Crystal, Space group, System, Functional, Remark, Result
Sn-for-Se substitution in a freestanding 1T-phase SnSe2 monolayer, -, -, HSE06, -, upper end of the range of stable charges 2 e; lowest stable charge state 0.00 e
rutile SnO2, P42/mnm, interstitial Cl, DD-RSH-CAM, a lower state may be missing; a further charge may be stable; this method missed its lab check, q_max (stable charge states) 3 e; minimum stable charge state -1 e
monoclinic HfO2, -, Er-for-Hf substitution, HSE06, not checked against measurements, q_max (stable charge states) 1 e; minimum stable charge state -1 e
zincblende AlAs, "F-43m, No. 216", Sr-for-Al substitution, DD-RSH-CAM, this method missed its lab check, q_max (stable charge states) 1 e; minimum stable charge state -1 e
B3 AlP, -, As-for-Al substitution, DD-RSH-CAM, -, q_max (stable charge states) 2 e; minimum stable charge state 0.00 e
3C-CSi, -, Gd-for-C substitution, HSE06, a charge may not be stable; not checked against measurements, q_max (stable charge states) 4 e
CuAu-ordered AlAs2Ga, -, "Cu-for-Ga substitution, an ordered alloy", r²SCAN with HSE06 band edges, this method missed its lab check, q_max (stable charge states) 0.00 e; minimum stable charge state -2 e
rutile O2Ti, "P42/mnm, No. 136", interstitial Ag atom, r²SCAN with HSE06 band edges, a further charge may be stable; a lower state may be missing, q_max (stable charge states) 3 e; minimum stable charge state 0.00 e
2H-Se2W, "P63/mmc, No. 194", interstitial Zn atom, r²SCAN+rVV10 with HSE06 band edges, a further charge may be stable; a lower state may be missing, q_max (stable charge states) 2 e; minimum stable charge state 0.00 e
wurtzite BeO, P63mc, Co on Be's site, DD-RSH-CAM, the carriers may be the host's own; a charge may not be stable; this method missed its lab check, q_max (stable charge states) 2 e
rhombohedral MoS2, -, "F-for-S substitution, on the 3a site with 3 Mo neighbours at a mean 2.40 Å", r²SCAN+rVV10 with HSE06 band edges, this method missed its lab check, q_max (stable charge states) 1 e
tetragonal BaO3Ti, -, In-for-Ba substitution, HSE06, the perfect host is probably unstable at 0 K; this method missed its lab check, q_max (stable charge states) 1 e; minimum stable charge state -1 e
baddeleyite (O2Zr), -, Zn-for-Zr substitution, r²SCAN with HSE06 band edges, a further charge may be stable, q_max (stable charge states) 0.00 e; minimum stable charge state -2 e
Al7InN8, "Cm, No. 8", "Ca-for-Al substitution, an ordered alloy, on the 2a site with 4 N neighbours at a mean 1.91 Å", DD-RSH-CAM, a further charge may be stable; this method missed its lab check, q_max (stable charge states) 0.00 e; minimum stable charge state -1 e
tellurantimony (Sb2Te3), -, Zn-for-Sb substitution, r²SCAN+rVV10 with HSE06 band edges, this method missed its lab check, q_max (stable charge states) 0.00 e; minimum stable charge state -1 e
α-N4Si3, -, "Ta-for-Si substitution, on the 6c site with 4 N neighbours at a mean 1.74 Å", DD-RSH-CAM, this method missed its lab check, q_max (stable charge states) 1 e
hexagonal La2O3, "P-3m1, No. 164", Nb-for-La substitution, r²SCAN with HSE06 band edges, a further charge may be stable, q_max (stable charge states) 2 e; minimum stable charge state -2 e
trigonal Te, "P3121, No. 152", interstitial Ni atom, HSE06, a lower state may be missing; a further charge may be stable; this method missed its lab check, q_max (stable charge states) 1 e; minimum stable charge state 0.00 e
rutile GeO2, -, interstitial Mg atom, DD-RSH-CAM, a further charge may be stable; a lower state may be missing; this method missed its lab check, q_max (stable charge states) 2 e; minimum stable charge state 0.00 e
rhombohedral FOY, "R-3m, No. 166", Ta-for-Y substitution, HSE06, a further charge may be stable, q_max (stable charge states) 2 e
Al7BN8, "Cm, No. 8", "interstitial Zn atom, an ordered alloy", DD-RSH-CAM, a lower state may be missing; a further charge may be stable; this method missed its lab check, q_max (stable charge states) 2 e; minimum stable charge state 0.00 e
wurtzite InN, "P63mc, No. 186", interstitial Zn atom, HSE06, a further charge may be stable; a lower state may be missing; this method missed its lab check, q_max (stable charge states) 2 e; minimum stable charge state 0.00 e
wurtzite OZn, -, As-for-Zn substitution, r²SCAN with HSE06 band edges, a further charge may be stable, q_max (stable charge states) 3 e; minimum stable charge state 1 e
GeSi3, "P-4m2, No. 115", "interstitial Na atom, an ordered alloy", r²SCAN with HSE06 band edges, a lower state may be missing; this method missed its lab check, q_max (stable charge states) 1 e; minimum stable charge state 0.00 e
tetragonal O3PbTi, "P4mm, No. 99", interstitial Cu atom, HSE06, a lower state may be missing; a charge may not be stable; a further charge may be stable; this method missed its lab check, q_max (stable charge states) 3 e
zincblende GaP, "F-43m, No. 216", interstitial W atom, DD-RSH-CAM, a lower state may be missing; this method missed its lab check, q_max (stable charge states) 2 e; minimum stable charge state 0.00 e
diamond cubic Si, Fd-3m, Ir on Si's site, r²SCAN with HSE06 band edges, -, q_max (stable charge states) 1 e
zincblende GeSi, -, interstitial Ta atom, r²SCAN with HSE06 band edges, a lower state may be missing; a charge may not be stable, q_max (stable charge states) 2 e
wurtzite GaN, -, Cd-for-Ga substitution, r²SCAN with HSE06 band edges, this method missed its lab check, q_max (stable charge states) 0.00 e; minimum stable charge state -1 e
cubic AsB, -, interstitial N atom, DD-RSH-CAM, a lower state may be missing; this method missed its lab check, q_max (stable charge states) 1 e; minimum stable charge state -1 e
Al3N4Y, "Cm, No. 8", "Cu-for-Al substitution, an ordered alloy, on the 2a site with 4 N neighbours at a mean 1.96 Å", r²SCAN with HSE06 band edges, a charge may not be stable; the carriers may be the host's own; this method missed its lab check, q_max (stable charge states) 4 e
wurtzite AlN, -, vanadium-for-Al substitution, r²SCAN with HSE06 band edges, this method missed its lab check, q_max (stable charge states) 2 e; minimum stable charge state -1 e